Computed values

PBEsol (partly with r2SCAN force constants) + T-matrix and Boltzmann transport gives Ag on Zn's site in ZnInGaO4 [R3m] (ordered model, charge +1, no free-carrier scattering, 1e20 defects/cm³) (remark: the same calculation in r2SCAN missed its lab check on dopants that give free carriers; the defect's scattering is probably a little low; the real, disordered material conducts heat much less well) a mean phonon scattering rate at 0.5 THz due solely to defect-induced IFC changes of 0.044 ns⁻¹, a mean phonon scattering rate at 1 THz due solely to defect-induced IFC changes of 0.76 ns⁻¹, a mean phonon scattering rate at 1.5 THz due solely to defect-induced IFC changes of 5.2 ns⁻¹, a mean phonon scattering rate at 2 THz due solely to defect-induced IFC changes of 37 ns⁻¹, a mean phonon scattering rate at 3 THz due solely to defect-induced IFC changes of 75 ns⁻¹ and a mean phonon scattering rate at 4 THz due solely to defect-induced IFC changes of 43 ns⁻¹.
HSE06 (partly with r2SCAN force constants) + T-matrix and Boltzmann transport predicts that P on O's site in alpha-Ga2O3 [R-3c] (charge +5, P relaxed off the site, like an interstitial beside a vacancy, no free-carrier scattering, 1e20 defects/cm³) (remark: the same calculation in r2SCAN missed its lab check on dopants that give free carriers; the defect's scattering is probably a little low) has a mean phonon scattering rate at 1.5 THz due solely to defect-induced IFC changes of 29 ns⁻¹, a mean phonon scattering rate at 2 THz due solely to defect-induced IFC changes of 110 ns⁻¹, a mean phonon scattering rate at 3 THz due solely to defect-induced IFC changes of 400 ns⁻¹, a mean phonon scattering rate at 4 THz due solely to defect-induced IFC changes of 260 ns⁻¹, a mean phonon scattering rate at 6 THz due solely to defect-induced IFC changes of 260 ns⁻¹ and a mean phonon scattering rate at 8 THz due solely to defect-induced IFC changes of 280 ns⁻¹.
HSE06 (partly with r2SCAN force constants) + T-matrix and Boltzmann transport gives Au incorporated on the Si sublattice in zinc blende Ge₀.₅Si₀.₅ (ordered model, q = +1, n_def = 1×10²⁰ cm⁻³, without phonon-carrier scattering) (remark: the same calculation in r2SCAN missed its lab check on dopants that give free carriers; rough, as its electronic state depends on the k-points; the real, disordered material conducts heat much less well; rough, as an atom is too loosely held to be harmonic; the force constants are rough) a mean phonon scattering rate at 0.5 THz due solely to defect-induced IFC changes of 11 ns⁻¹, a mean phonon scattering rate at 1 THz due solely to defect-induced IFC changes of 380 ns⁻¹, a mean phonon scattering rate at 1.5 THz due solely to defect-induced IFC changes of 63 ns⁻¹, a mean phonon scattering rate at 2 THz due solely to defect-induced IFC changes of 44 ns⁻¹, a mean phonon scattering rate at 3 THz due solely to defect-induced IFC changes of 120 ns⁻¹ and a mean phonon scattering rate at 4 THz due solely to defect-induced IFC changes of 100 ns⁻¹.
r2SCAN + T-matrix and Boltzmann transport predicts that Gd incorporated on the C sublattice in 4H-SiC [#186] (polytype 4H, site C(k), defect charge +2, unpaired electrons: 1, Gd off-site after relaxation, defect density 1e20 cm^-3, scattering by free carriers excluded) (remark: this method missed its lab check on dopants that give free carriers; the defect's scattering is probably a little low; leaves out scattering by the defect's spin or reorientation) has a mean phonon scattering rate at 2 THz due solely to defect-induced IFC changes of 1.1 ns⁻¹, a mean phonon scattering rate at 3 THz due solely to defect-induced IFC changes of 18 ns⁻¹, a mean phonon scattering rate at 4 THz due solely to defect-induced IFC changes of 210 ns⁻¹, a mean phonon scattering rate at 6 THz due solely to defect-induced IFC changes of 120 ns⁻¹, a mean phonon scattering rate at 8 THz due solely to defect-induced IFC changes of 210 ns⁻¹ and a mean phonon scattering rate at 12 THz due solely to defect-induced IFC changes of 240 ns⁻¹.